DFT results

1. Ru2ZrSi [Fm-3m], at 300 K: r²SCAN median phonon MFP for thermal transport 22 nm, thermal-conductivity-weighted median phonon group velocity 2.9 km/s, median phonon lifetime (heat-carrying modes) 8.8 ps
2. MgAgPO4 [I-4, #82], at 300 K: r²SCAN median phonon MFP for thermal transport 27 nm, thermal-conductivity-weighted median phonon group velocity 2.0 km/s, median phonon lifetime (heat-carrying modes) 10 ps
3. β-Zn3As2O6, at 300 K: r²SCAN median phonon MFP for thermal transport 22 nm, thermal-conductivity-weighted median phonon group velocity 1.9 km/s, median phonon lifetime (heat-carrying modes) 12 ps
4. NaI3O8 [P-4], at 300 K: r²SCAN median phonon MFP for thermal transport 7.7 nm, thermal-conductivity-weighted median phonon group velocity 1.4 km/s, median phonon lifetime (heat-carrying modes) 5.5 ps
5. SrP3 [C2/m, #12], at 600 K: r²SCAN median phonon MFP for thermal transport 16 nm, thermal-conductivity-weighted median phonon group velocity 2.9 km/s, median phonon lifetime (heat-carrying modes) 4.9 ps
6. Au2SrP4 [Fddd, #70], at 600 K: r²SCAN median phonon MFP for thermal transport 3.4 nm, thermal-conductivity-weighted median phonon group velocity 1.7 km/s, median phonon lifetime (heat-carrying modes) 2.0 ps
7. α-Ta5Si3, at 600 K: r²SCAN median phonon MFP for thermal transport 41 nm, thermal-conductivity-weighted median phonon group velocity 2.9 km/s, median phonon lifetime (heat-carrying modes) 13 ps
8. Ca2LaNbO6 [R3], at 600 K: r²SCAN median phonon MFP for thermal transport 22 nm, thermal-conductivity-weighted median phonon group velocity 3.1 km/s, median phonon lifetime (heat-carrying modes) 4.6 ps
9. Ba6AsP3 [R3], at 600 K: r2SCAN+rVV10 median phonon MFP for thermal transport 11 nm, thermal-conductivity-weighted median phonon group velocity 1.4 km/s, median phonon lifetime (heat-carrying modes) 7.5 ps
10. Na4NiTeO6 [P-1], at 600 K: r2SCAN+U median phonon MFP for thermal transport 6.6 nm, thermal-conductivity-weighted median phonon group velocity 3.2 km/s, median phonon lifetime (heat-carrying modes) 2.1 ps
11. CaAgTaS4 [Cmcm], at 300 K: r2SCAN+rVV10 median phonon MFP for thermal transport 4.0 nm, thermal-conductivity-weighted median phonon group velocity 1.5 km/s, median phonon lifetime (heat-carrying modes) 2.5 ps
12. Nd3MnAlS7 [P63], at 600 K: r²SCAN median phonon MFP for thermal transport 25 nm, thermal-conductivity-weighted median phonon group velocity 2.5 km/s, median phonon lifetime (heat-carrying modes) 6.9 ps
13. ScBi3S6 [R-3, #148], at 300 K: r2SCAN+rVV10 median phonon MFP for thermal transport 41 nm, thermal-conductivity-weighted median phonon group velocity 1.7 km/s, median phonon lifetime (heat-carrying modes) 17 ps
14. marcasite-type RuP2 [Pnnm, #58], at 600 K: r²SCAN median phonon MFP for thermal transport 33 nm, thermal-conductivity-weighted median phonon group velocity 4.1 km/s, median phonon lifetime (heat-carrying modes) 7.4 ps
15. alpha-ZrBa2F8, at 300 K: r²SCAN median phonon MFP for thermal transport 10 nm, thermal-conductivity-weighted median phonon group velocity 2.1 km/s, median phonon lifetime (heat-carrying modes) 4.1 ps
16. ThOTe [P4/nmm], at 600 K: r2SCAN+rVV10 median phonon MFP for thermal transport 7.1 nm, thermal-conductivity-weighted median phonon group velocity 2.1 km/s, median phonon lifetime (heat-carrying modes) 4.6 ps
17. La3MgAlSe7 [P63], at 600 K: r2SCAN+rVV10 median phonon MFP for thermal transport 19 nm, thermal-conductivity-weighted median phonon group velocity 2.1 km/s, median phonon lifetime (heat-carrying modes) 7.0 ps
18. YO2 [P-1, #2], at 300 K: r²SCAN median phonon MFP for thermal transport 29 nm, thermal-conductivity-weighted median phonon group velocity 3.3 km/s, median phonon lifetime (heat-carrying modes) 7.4 ps
19. VAlCe3S7 [P6_3, #173], at 300 K: r²SCAN median phonon MFP for thermal transport 32 nm, thermal-conductivity-weighted median phonon group velocity 2.2 km/s, median phonon lifetime (heat-carrying modes) 13 ps
20. MnKAs [P4/nmm, #129], at 300 K: r2SCAN+rVV10 median phonon MFP for thermal transport 23 nm, thermal-conductivity-weighted median phonon group velocity 2.2 km/s, median phonon lifetime (heat-carrying modes) 10 ps
21. BaSi2As2 [P4_2mc, #105], at 300 K: r2SCAN+rVV10 median phonon MFP for thermal transport 72 nm, thermal-conductivity-weighted median phonon group velocity 2.6 km/s, median phonon lifetime (heat-carrying modes) 28 ps
22. AlGa3N4 [Cm, #8], at 300 K: r²SCAN median phonon MFP for thermal transport 660 nm, thermal-conductivity-weighted median phonon group velocity 4.3 km/s, median phonon lifetime (heat-carrying modes) 130 ps
23. hexagonal Ga2S3, at 300 K: r²SCAN median phonon MFP for thermal transport 130 nm, thermal-conductivity-weighted median phonon group velocity 2.4 km/s, median phonon lifetime (heat-carrying modes) 43 ps
24. SrCuTe2O6 [C2/c, #15], at 300 K: r²SCAN median phonon MFP for thermal transport 14 nm, thermal-conductivity-weighted median phonon group velocity 2.0 km/s, median phonon lifetime (heat-carrying modes) 7.1 ps